First-principles data

Li3In2 [R-3m], (10-11) surface, 7.8 Å film
functional: PBEsol
surface formation energy: 0.8 J m-2

NiPt3Cu12 [Im-3m]
functional: PET-OMat-S (machine-learned potential)
S-wave velocity of the polycrystalline material: 2.219 km/s
θD from the mean sound velocity: 319.4 K

monoclinic Pt3Cu16Au2Zn3 [C2], far pair
functional: r2SCAN-L
remark: doubtful: it includes the strain energy of another functional's geometry
defect–defect interaction energy (negative if attractive): -0.068 eV

T2-Ta5B2Si [I4/mcm]
functional: r2SCAN
density of states within about 0.4 eV of the Fermi energy: 0.306 states/eV per atom